Simulation summary

crystal	symmetry	system	method	remark	result	experiment
CuAg3Hg2Si2S8	P1	at 1 GPa	PBEsol	-	cell volume per atom 20.6 Å³ per atom	-
V-Cr-Ru compound V6CrRu	Cmmm	external pressure of 5 GPa	PBEsol	-	DOS near E_F (about ±0.2 eV) 1.048 states/eV per atom	-
Ti-Co-Ag-Al compound TiCoAgAl	I-4m2	-	HSE12s	doubtful: it relaxed to a cell whose proportions differ from the given one's by over 8%	cell volume per atom 14.6 Å³ per atom	-
LiH3O2	C2/m	(001) in-plane biaxial strain of +1.5%	HSE06+D3	-	electron effective mass 0.56 m_0	-
Bi2S2Te	R3m	-	rev-vdW-DF2	-	cell volume per atom 28.6 Å³ per atom	-
yttrium zirconium selenide Y2Zr2Se7	C2/m	-	MACE-MPA-0 (machine-learned potential)	-	E_f -1.43 eV atom⁻¹	-
lead rhodium fluoride PbRhF6	R-3m	-	SevenNet-0 (machine-learned potential)	-	cell volume per atom 13.9 Å³ per atom	-
TiNi2Al	Fm-3m	-	LAK	-	calculated electronic band gap 0.00 eV	band gap 0 eV (Heusler, a metal, no gap)
In5AlP4As2	P3m1	(11-20) in-plane biaxial strain of +3%	PBEsol	-	cell volume per atom 26.4 Å³ per atom	-
Ta-V compound Ta8V	I4/mmm	-	optB88-vdW	-	DOS near E_F (about ±0.2 eV) 1.361 states/eV per atom	-
CaIn2Sb	P4/mmm	-	mBEEF	doubtful: it relaxed to a cell whose proportions differ from the given one's by over 8%	DOS near E_F (about ±0.2 eV) 0.452 states/eV per atom; average electron speed at the Fermi level 7.391 10⁵ m/s	-
wurtzite GeC	P63mc	-	LDA	doubtful: it includes the strain energy of another functional's geometry	E_f 0.45 eV atom⁻¹	-
Zr-Ru-In compound Zr6RuIn2	P-62m	-	WC	-	calculated electronic band gap 0.00 eV	-
cesium indium molybdenum oxide CsInMo2O8	P-3m1	-1.2% strain applied along the [11-20] axis	r²SCAN	doubtful	orientationally averaged effective hole mass (harmonic average) 3.315 m_0	-
Zr2TiCN2	P3m1	under +1.2% shear between [0001] and [1-100]	r²SCAN	-	DOS near E_F (about ±0.2 eV) 0.315 states/eV per atom; energy relative to the unstrained structure 0.972 meV per atom; shear stress component 2.215 GPa	-
Au2ZnO4	I41/a	-	r²SCAN	-	orientationally averaged effective hole mass (harmonic average) 0.831 m_0	-